Zn2SnO4 (P4122) with Mo on 25% of the Sn sites (3.1×10²¹ cm⁻³), periodic array of neutral dopants, at the undoped r2SCAN lattice, no spin-orbit coupling
functional: TASK on r2SCAN geometries
remark: not checked against measurements
minority-channel Mo d-level centroid in the conduction band, E − E_VBM: 4.58 eV
E − EV at the bottom of the minority-spin Mo d conduction-band level: 3.98 eV
top of the minority-spin Mo d-derived conduction-band states, measured from the valence band maximum: 5.20 eV
electron occupancy of the spin-down (minority) Mo d level in the conduction band: 0.0 %
on-site Mo contribution to the minority-channel Mo d state in the conduction band: 76 %